DFT results

At the PBE+D3(BJ) level, V2TaAsS6 (Cm, monoclinic) shows a unit-cell edge length a of 5.611 Å, a b-axis lattice constant of 9.877 Å, a cell parameter along the c axis of 6.955 Å, a volumetric mass density of 4.897 g/cm³, a ⟨dNN⟩ of 2.273 Å and an angle between the a and c axes of the conventional cell of 104.6 degrees.